Calculated properties

| formula | symmetry | case | theory | remark | result |
|---|---|---|---|---|---|
| vacancy on the Ga site near the interface of Al$_2$SiO$_5$ and GaN (0001) | - | depth 1.5 Å in GaN, interface 2 = N-polar (000$\bar{1}$) GaN meeting Al$_2$SiO$_5$, 4 N nearest neighbours | DFT-HSE06 | one site in one model; the defect moves or rebonds away from this site; this method missed its lab check | +1/-1 trap level above the valence band edge of amorphous Al$_2$SiO$_5$ 2.81 eV; (+1/-1) charge transition level below the CBM of amorphous Al$_2$SiO$_5$ 2.90 eV |
| amorphous In$_2$O$_3$ | - | In atom (bonded to 6 O at 2.12 to 2.31 Å), sample 7, generated by quenching, no defect introduced | LAK on r2SCAN geometries | such values missed their lab check, which had only other elements; a learned potential made the glass | indium-115 quadrupolar coupling C_Q 123 MHz |
| amorphous In-Zn oxide (In:Zn = 1:5) | - | Zn atom (bonded to 5 O at 1.99 to 2.21 Å), defect-free, quenched sample 5 | LAK on r2SCAN geometries | such values missed their lab check; a learned potential made the glass | nuclear quadrupole coupling constant C_Q of ⁶⁷Zn 13.8 MHz |
| anatase TiO$_2$(101) fluorinated to 10.3 F per nm² | - | reaction Ti* + 4 F* + 3 Ga(NMe2)3(g) → Ti vacancy + TiF(NMe2)3(g) + 3 GaF(NMe2)2(g) at a top Ti atom (originally bonded to 4 O and 2 F), cell area 1.16 nm² | HSE06-D3(BJ)//r2SCAN+rVV10 | r2SCAN+rVV10 missed its lab check on which materials etch | overall ΔE per removed atom 4.24 eV |
| N on O's site with added F near the interface of amorphous SiO2 on amorphous InGaZnO4 | - | 3.0 Å into the amorphous InGaZnO4 from interface 1 | TASK | one site in one model; a metastable level in HSE06; its depth differs with its charge; the same calculation in HSE06 missed its lab check | -1/-2 trap level above the valence band edge of amorphous InGaZnO$_4$ 1.02 eV |
| clean ($\bar{1}$11) surface of monoclinic HfO$_2$ | - | one impact of a neutral 25 eV O atom, incidence: normal, impact parameters: 0.80 Å (O, 1.2 Å deep) and 1.59 Å (Hf, 1.2 Å deep), slab temperature: 0 K, depth origin: topmost host atom, positive downward | r2SCAN molecular dynamics | one trajectory, not a mean | E$_{kin}$ of the projectile at 19.4 fs 15.01 eV; E$_{kin}$ of the projectile at 23.8 fs 11.83 eV; E$_{kin}$ of the projectile at 40.4 fs 7.48 eV; E$_{kin}$ of the projectile at 70.1 fs 2.16 eV; E$_{kin}$ of the projectile at 105.3 fs 0.31 eV; E$_{kin}$ of the projectile at 218.6 fs 0.00 eV |
| non-crystalline In–Ga–Zn oxide with [In]:[Ga]:[Zn] = 3:1:1 | - | In atom (bonded to 6 O; 3.51 Å from the defect) at an O vacancy holding one H (charge -1; as H on metal; the missing O was bonded to 2 In, 1 Ga and 1 Zn; nearest metals Zn at 2.0 Å, Ga at 2.1 Å, In at 2.3 Å, In at 2.5 Å and In at 3.2 Å) | LAK on r2SCAN geometries | such values missed their lab check, which had only other elements; a learned potential made the glass; it may ionize in a larger cell; metals trap two of the electrons, and in HSE06 such forms are almost never as stable as charge +1 | indium-115 quadrupolar coupling C_Q 236 MHz |
| the gas-phase dissociative electron attachment e⁻ + LaCl3(NMe3) → LaCl3⁻ + NMe3 | - | - | B2GP-PLYP-D3(BJ)//ωB97X-D3(BJ) | not checked against measurements | 0 K thermochemical threshold energy 0.19 eV |
| monoclinic ZrO$_2$ | P2$_1$/c | substitutional calcium on the zirconium site paired with substitutional chlorine on the oxygen site, charge 0, spin 1/2, on the O site with 3 Zr at a mean 2.09 Å, about C1 symmetry, nucleus: Zr with 7 O at 2.07 to 2.29 Å and 1 Cl at 2.87 Å, 2.13 Å from the atom with the most spin | r2SCAN on HSE06 geometries | this charge is never the stable one; the isotropic part lacks core polarization; in a test radical the isotropic part was over 25% off the all-electron value | anisotropic component (A∥ − A$_{iso}$)/2 of the ⁹¹Zr hyperfine tensor -0.34 MHz |
| alpha-Al$_2$O$_3$ | - | substitutional carbon on the aluminum site paired with substitutional zinc on the aluminum site, charge +1, spin 1/2, about C1 symmetry, nucleus: O with 4 Al at 1.84 to 1.98 Å, 2.63 Å from the atom with the most spin | PBEsol on HSE06 geometries | - | isotropic hyperfine interaction with the oxygen-17 nucleus 0.40 MHz; anisotropic ¹⁷O hyperfine coupling constant b (A∥ = a + 2b) -2.86 MHz; C$_Q$(¹⁷O) 2.01 MHz; net spin within the atom's Voronoi cell 0.015 electrons |
| the aqueous cleavage of the Ti-O bond of Ti(OH)3-OTi(OH)3 (a cluster model of TiO2) by OH⁻ | - | no further explicit waters, etchant at 1 mol/L, hydrolysis | r2SCAN-D4/SMD//B3LYP-D4 | this method missed its lab check; the change with temperature is unreliable; the metal has fewer neighbors than in many solids, so may react far more easily than its film; the metal may hold too few waters; with so few waters the barrier may be far off; ωB97M-V's barriers on metals are below measured ones; forms with a further bridge, which can be much lower, were left out | log10 k (Eyring, per bond, k in s⁻¹, 80 °C, 1 M etchant) 7.6 |
| thermal ALD of nickel films on Ni(111) from NiCl$_2$, with CH$_3$CH(CH$_3$)OH as the second reactant | - | doses: 10 Pa for 2 s then 100 Pa for 10 s, with 5 s purges | a mean-field microkinetic model on optB88-vdW//rev-vdW-DF2 (worse than guessing on published processes) | this model missed its lab check; growth may be false or begin too cold, as the functionals may put it too far downhill; unlimited, CVD-like growth from an endless supply of gas | net areal density of Ni atoms added per cycle at 400 °C 1.1 atoms/nm² |